Crystal & Symmetry & Case & Functional & Remark & Result \\
\hline
SiO$_{2}$(101) surface (α-cristobalite) bearing 4.9 OH/nm² as single silanols & - & reaction O-SiMe2(NMe2)* + H2O2 → O-SiMe(NMe2)(OMe)* + H2O (oxidant's insertion; following O-H* + SiMe2(NMe2)2 → O-SiMe2(NMe2)* + HNMe2; the grafted Si is bonded to one O of the surface), surface cell area 1.63 nm² & ωB97M-V//r2SCAN+rVV10 & not checked against measurements & reactant adsorption energy (negative if bound) -0.66 eV; E(separated products) − E(separated reactants) -3.64 eV; E$_{rxn}$ at the most stable site found (separated products vs. separated reactants) -3.84 eV; energy change from separated reactants to products still adsorbed on the surface -4.36 eV; product desorption energy 0.72 eV \\
intermediate of the gas-phase ligand exchange Pt(MeCp)(CH3)3 + Al(CH3)3 → Pt(CH3)4 + Al(MeCp)(CH3)2 & - & spin singlet, original and newly formed bonds coexisting & ωB97M-V//ωB97X-D3(BJ) & not checked against measurements & relative enthalpy ΔH at 298 K (isolated reactants taken as zero) -16.7 kJ/mol \\
Ir & Fm-3m, No. 225 & Cu_Ir at the (111) intrinsic stacking fault & r²SCAN & not checked against measurements & segregation energy at the site closest to the fault plane (negative = bound) -0.300 eV \\
Ir_5 cluster adsorbed on Mo(110) & - & prior to any reaction with the substrate & r2SCAN+rVV10 & this method missed its lab check & energy of the heaped or upright form less the flat-lying form 2.80 eV \\
2H-MoSe2 (P63/mmc) with Re on 3.12% of the Mo sites (5.0×10²⁰ cm⁻³) & - & bulk layered crystal, periodic array of neutral dopants, at the undoped r2SCAN+rVV10 lattice, no spin-orbit coupling & LAK on r2SCAN+rVV10 geometries & not checked against measurements; the sampled k-points may miss some valleys & E$_{F}$ − E$_{CBM}$ of the pure host at equal electron concentration with a homogeneous compensating background charge 0.109 eV \\
bare Cu(111) & - & reaction RuO4 → RuO3* + O* at a full inhibitor layer of methanesulfonic acid (bound by MeSO3H → CH3SO3* + ½ H2; 5.4 per nm²), less one molecule per cell,, 1.48 nm² cell, gas at 10 Pa & transition-state theory on optB88-vdW//r2SCAN+rVV10 & not checked against measurements; the inhibitors move aside, over an unknown barrier; the reference layer relaxed to a lower form; with estimated vibrations & Arrhenius activation energy at 250 °C, relative to the adsorbed state 1.34 eV; decadic logarithm of the rate coefficient in s⁻¹ for reaction out of the adsorbed state at 250 °C 0.3; log10 k$_{r}$ (reverse reaction, k$_{r}$ in s⁻¹) at 250 °C 9.8; log10 of the forward rate per site in s⁻¹ at 250 °C, ignoring the reverse reaction 0.2 \\
gas-phase reaction B(OiPr)3 → B(OH)(OiPr)2 + propene & - & - & CCSD(T)//PBE0-D3(BJ) & not checked against measurements & ΔH(298 K) of reaction 61.3 kJ/mol \\
amorphous InGaZnO4 (cooled at 270 K/ps) & - & In atom (neighbours O at 2.13, 2.13, 2.20 and 2.30 Å; H at 1.72 Å; nearest metal Zn at 3.19 Å; 1.72 Å from the defect) at interstitial H (charge -1; as H on metal; nearest metals In at 1.7 Å, Zn at 3.0 Å, Ga at 3.2 Å, Zn at 3.4 Å and Zn at 3.5 Å) & LAK ΔSCF on r2SCAN geometries & not checked against measurements; a learned potential made the glass; usually not the lowest form at this charge; without the cell's charged background, about 0.2 eV higher per unit of positive charge & indium 3d core-level binding energy minus its mean value in the film without defects -0.08 eV \\
bare GaN(11-20) & - & reaction NH3(g) → NH2* + H* (dissociative adsorption; NH2 goes to the Ga atom and H to the N atom) at two bonded surface atoms (bare Ga and bare N), surface cell area 1.14 nm² & r2SCAN+rVV10 & - & TS distance between the N and Ga atoms that become bonded 1.95 Å; TS distance between the H and N atoms that become bonded 1.30 Å; transition-state interatomic distance of the N–H bond broken in the reaction 1.36 Å; lower-bound estimate of the transition structure's imaginary frequency 1445 cm-1 \\
W native oxide, modeled as a-WO$_{3}$ with 4.1 OH/nm² & - & reaction Ru(tmm)(CO)3 → Ru(tmm)(CO)2* + CO (Ru(tmm)(CO)3 = tricarbonyl(trimethylenemethane)ruthenium) at a full inhibitor layer of butylphosphonic acid (bound by BuPO3H2 + OH* → PC4H10O3* + H2O; 1.4 per nm²), A = 1.46 nm², P = 10 Pa & transition-state theory on HSE06-D3(BJ)//r2SCAN+rVV10 & not checked against measurements; an unconfirmed saddle; one patch of a glass that a learned potential made; with estimated vibrations & log10 of the site-normalised net rate (s⁻¹) at 150 °C, parallel reactions not considered -12.6; log10 of the site-normalised net rate (s⁻¹) at 250 °C, parallel reactions not considered -10.3; log10 of the site-normalised net rate (s⁻¹) at 350 °C, parallel reactions not considered -8.8 \\
CH$_{2}$CHCH adsorbate on Rh(111) & - & - & rev-vdW-DF2 & - & shortest interfacial C–Rh bond, adsorbate C to surface Rh 2.03 Å; longest C-H bond length in the adsorbate 1.10 Å; longest C-C bond length in the adsorbate 1.46 Å \\
SiO$_{2}$ on strain-relaxed Si$_{0.25}$Ge$_{0.75}$(001) & - & Si atom (bonded to 2 Si at 2.39 to 2.43 Å and 2 Ge at 2.42 to 2.44 Å; 2.3 Å into the Si0.25Ge0.75 from the interface) in a stack & HSE06 ΔSCF & atoms' shifts narrowly missed their lab check; one small model of the interface; the alloy is an ordered stand-in; the frozen core made Si's shifts 12% too large in test molecules & Si 2p binding energy shift relative to the average inside the Si$_{0.25}$Ge$_{0.75}$ layer -0.10 eV \\
amorphous In-Ga-Zn oxide (In:Ga:Zn = 4:2:3) & - & In atom (neighbours O at 2.02, 2.14, 2.19, 2.26 and 2.29 Å; H at 1.94 Å; nearest metal In at 3.07 Å; 1.94 Å from the defect) at an O vacancy holding two H (charge +2; as one H on metal and a hydroxyl; the missing O was bonded to 3 In and 1 Zn; nearest metals In at 2.0 Å, Zn at 2.1 Å, In at 2.3 Å, In at 2.7 Å and Ga at 3.1 Å) & HSE06 ΔSCF on r2SCAN geometries & not checked against measurements; a learned potential made the glass; without the cell's charged background, about 0.2 eV higher per unit of positive charge & indium 3d core-level binding energy minus its mean value in the film without defects -0.16 eV \\
gas-phase dissociation GeCl4(NHMe2) → GeCl4 + HNMe2 & - & - & B2GP-PLYP-D3(BJ)//ωB97X-D3(BJ) & not checked against measurements & bond strength (BDE, 0 K) 0.37 eV \\
4H-SiC & - & (H$_\text{i}$ + B$_\text{C}$) complex, 4H polytype, charge -1, spin 1/2, on the quasi-cubic site of C, about Cs symmetry, nucleus: Si with 3 C at 1.89 to 1.91 Å and 1 B at 1.93 Å, 2.9 Å from the atom with the most spin, mean of 2 alike & DD-PBE0 on HSE06 geometries & this charge is never the stable one; the isotropic part lacks core polarization & ²⁹Si Fermi contact term -14.6 MHz; ²⁹Si anisotropic hyperfine parameter b (with A∥ = a + 2b) -4.19 MHz \\
CHCHCHC adsorbate on Ru(0001) & - & - & rev-vdW-DF2 & - & q$_{Bader}$(ads) -0.90 e; adsorbate-induced work function change, one adsorbate per 1.02 nm² -0.50 eV; highest harmonic wavenumber of the adsorbate 3061 cm-1 \\